Computed values

At the rev-vdW-DF2 level, interstitial Li inside the layer in free-standing monolayer 2H-MoSe2 (remark: the same atoms are lower as another defect; not checked against measurements) shows a binding energy of the free neutral atom to the sheet (positive if bound) of -1.45 eV.
At the rev-vdW-DF2 level, an adatom of Se on the Se face on free-standing monolayer MoSSe (Janus 2H) (remark: not checked against measurements) shows a binding energy of the free neutral atom to the sheet (positive if bound) of 1.48 eV.
At the r²SCAN+rVV10 level, interstitial Se inside the layer in free-standing monolayer WSe2 (2H) under 2% biaxial tension (remark: the same atoms are lower as another defect; not checked against measurements) shows a binding energy of the free neutral atom to the sheet (positive if bound) of -2.26 eV.
At the r²SCAN+rVV10 level, freestanding 1T-PtSe2 monolayer with one Pt adatom (remark: not checked against measurements) shows a binding energy of the free neutral atom to the sheet (positive if bound) of 3.57 eV.